DFT results

Task: estimate the HSE result for LaAgIn5 (P4/mmm).
Answer: computed energy band gap 0.0 eV

Task: estimate the evGW@r²SCAN result for Pb2AlTaO6 (P4/mmm).
Answer: computed energy band gap 3.2 eV

Q: What does v2-sregTM give for MgCd₅S₃Te₃ (No. 156)?
A: The computed energy band gap is 0.4 eV.

Task: estimate the HSE result for RhCu₆Pt (No. 187).
Answer: computed energy band gap 0.0 eV